Calculated properties

At the r²SCAN+D3(BJ) level, ordered W0.5Mo0.5SSe (P3m1, no. 156) (-4.5% biaxial strain parallel to (0001), zero out-of-plane strain) shows an E_strain of 71.96 meV/atom and a mean in-plane stress (negative in compression) of -14.72 GPa.

At the rev-vdW-DF2 level, SrZrO3 (Pnma) (-0.75% uniaxial strain along [010]) shows an E_strain of 0.645 meV/atom and a σ_uniaxial (tensile > 0) of -1.946 GPa.

According to CHGNet 0.3.0 (machine-learned potential), A15 V3Ga (Pm-3n) (+3.38% shear strain between [110] and [001]) has an E_strain of 1.394 meV/atom and a shearing stress (τ) of 1.064 GPa.

At the PBE+D3 level, ZnSnCSe (I212121, no. 24) (+1.5% [010] uniaxial strain, lateral dimensions fixed) shows an E_strain of 1.777 meV/atom and a σ_uniaxial (tensile > 0) of 1.792 GPa.

According to LDA, CuGaBr4 (copper gallium bromide) (C2/m, no. 12) (+0.5% uniaxial deformation along [010]) has an E_strain of 0.108 meV/atom and a σ_uniaxial (tensile > 0) of 0.301 GPa.

At the MACE-MPA-0 (machine-learned potential) level, Mn3Co3Sn2 intermetallic (P-4m2, no. 115) (biaxial ε_∥ = -1.6%, (001) plane) shows an E_strain of 4.130 meV/atom and a mean in-plane stress (negative in compression) of -3.075 GPa.

At the PBE+D3 level, sphalerite zinc telluride (biaxial ε_∥ = +2.25%, (001) plane) shows an E_strain of 4.948 meV/atom and a mean in-plane stress (negative in compression) of 1.171 GPa.

According to PET-OMat-S+D3(BJ) (machine-learned potential), B20 cobalt monogermanide (sheared by +1.8% between the [001] and [110] axes) has an E_strain of 1.118 meV/atom and a shearing stress (τ) of 1.672 GPa.